Calculated properties

Q: What does PBE give for a (11-20) slab of trigonal MnFeNi (P3m1) (film 6.1 angstroms in thickness) (remark: doubtful)?
A: The vacuum work function is 4.48 eV.

Q: What does PBEsol give for a (11-20) slab of NiAs-type NiSb (film 3.9 angstroms in thickness)?
A: The vacuum work function is 4.32 eV.